LAK on r2SCAN geometries gives an O atom (bonded to 3 In and 1 Zn at 1.98 to 2.24 Å) in amorphous oxide of In and Zn in the atomic ratio 1:1 (defect-free, quenched sample 1) (remark: such values missed their lab check; a learned potential made the glass; the sign means little, as η is near 1) a C_Q (e²qQ/h) of ¹⁷O of -1.95 MHz. HSE06 on r2SCAN geometries gives an O atom (bonded to 1 In, 1 Ga and 1 Zn at 1.88 to 2.06 Å) in amorphous In-Ga-Zn oxide (In:Ga:Zn = 2:1:1) (defect-free, quenched sample 2) (remark: such values missed their lab check; a learned potential made the glass) a C_Q (e²qQ/h) of ¹⁷O of 3.75 MHz. HSE06 on r2SCAN geometries predicts that an O atom (bonded to 1 In, 1 Ga and 1 Zn; 2.98 Å from the defect) at an O vacancy holding one H (charge -1; as H on metal; the missing O was bonded to 1 In, 1 Ga and 1 Zn; nearest metals In at 1.5 Å, Ga at 1.7 Å, Zn at 1.9 Å, Zn at 3.4 Å and Zn at 3.4 Å) in low-density amorphous structure of InGaZnO$_4$ at 5.24 grams per cubic centimetre (remark: such values missed their lab check; a learned potential made the glass; metals trap two of the electrons, and in HSE06 such forms are almost never as stable as charge +1) has a C_Q (e²qQ/h) of ¹⁷O of 5.46 MHz. LAK on r2SCAN geometries gives an O atom (bonded to 2 In, 1 Ga and 1 Zn; to 1 In, 1 Ga and 1 Zn without the defect; 3.71 Å from the defect) at interstitial H (charge +1; as a hydroxyl; nearest metals Ga at 2.2 Å, Ga at 2.5 Å, Ga at 2.7 Å, In at 2.8 Å and Ga at 3.3 Å) in a-InGaZnO (In:Ga:Zn = 2:2:1) (remark: such values missed their lab check; a learned potential made the glass) a C_Q (e²qQ/h) of ¹⁷O of -2.76 MHz. LAK on r2SCAN geometries predicts that an O atom (bonded to 3 In and 1 Zn at 1.99 to 2.26 Å) in a-InGaZnO (In:Ga:Zn = 4:2:3) (defect-free, quenched sample 2) (remark: such values missed their lab check; a learned potential made the glass) has a C_Q (e²qQ/h) of ¹⁷O of 2.16 MHz. DFT-r2SCAN gives an O atom (bonded to 2 In and 1 Ga; 3.08 Å from the defect) at an O vacancy holding one H (charge +1; as H on metal; the missing O was bonded to 2 In and 1 Ga; nearest metals In at 1.8 Å, In at 2.0 Å, Ga at 2.8 Å, In at 3.6 Å and Ga at 3.7 Å) in amorphous oxide of In and Ga in the atomic ratio 1:1 (remark: such values missed their lab check; a learned potential made the glass; includes a lasting rearrangement of the glass) a C_Q (e²qQ/h) of ¹⁷O of 4.09 MHz and an electric field gradient asymmetry parameter of 0.67. r2SCAN with semicore states predicts that an O atom (bonded to 3 In at 2.07 to 2.13 Å) in a-InGaZnO (In:Ga:Zn = 3:2:1) (defect-free, quenched sample 2) (remark: such values missed their lab check; a learned potential made the glass) has a C_Q (e²qQ/h) of ¹⁷O of 6.14 MHz. DFT-r2SCAN predicts that an O atom (bonded to 1 In, 1 Ga and 1 Zn at 1.82 to 2.13 Å) in amorphous In-Ga-Zn oxide (In:Ga:Zn = 3:1:2) (defect-free, quenched sample 2) (remark: such values missed their lab check; a learned potential made the glass) has a C_Q (e²qQ/h) of ¹⁷O of 5.08 MHz and an electric field gradient asymmetry parameter of 0.56. LAK on r2SCAN geometries predicts that an O atom (bonded to 4 Zn at 1.95 to 2.00 Å) in amorphous oxide of Ga and Zn in the atomic ratio 1:5 (defect-free, quenched sample 2) (remark: such values missed their lab check; a learned potential made the glass; the sign means little, as η is near 1) has a C_Q (e²qQ/h) of ¹⁷O of 1.65 MHz. DFT-r2SCAN gives an O atom (bonded to 2 In and 2 Zn; to 3 In and 1 Zn without the defect; 3.48 Å from the defect) at an O vacancy (charge 0; the missing O was bonded to 1 In, 1 Ga and 1 Zn; nearest metals In at 1.1 Å, Zn at 1.8 Å, Ga at 2.9 Å, Zn at 3.1 Å and Zn at 3.3 Å) in a-InGaZnO (In:Ga:Zn = 1:1:4) (remark: such values missed their lab check; a learned potential made the glass) a C_Q (e²qQ/h) of ¹⁷O of 1.67 MHz and an electric field gradient asymmetry parameter of 0.62. LAK on r2SCAN geometries predicts that an O atom (bonded to 1 In, 1 Ga and 2 Zn at 1.85 to 2.15 Å) in a-InGaZnO (In:Ga:Zn = 1:3:2) (defect-free, quenched sample 2) (remark: such values missed their lab check; a learned potential made the glass) has a C_Q (e²qQ/h) of ¹⁷O of 1.70 MHz. LAK on r2SCAN geometries gives an O atom (bonded to 3 In and 1 Zn; 3.05 Å from the defect) at interstitial H (charge -1; as a hydroxyl; nearest metals Zn at 2.3 Å, Zn at 2.4 Å, Zn at 2.5 Å, In at 2.5 Å and Zn at 2.7 Å) in a-InGaZnO (In:Ga:Zn = 2:1:3) (remark: such values missed their lab check; a learned potential made the glass; it may ionize in a larger cell; metals trap two of the electrons, and in HSE06 such forms are almost never as stable as charge +1; includes a lasting rearrangement of the glass) a C_Q (e²qQ/h) of ¹⁷O of 1.83 MHz.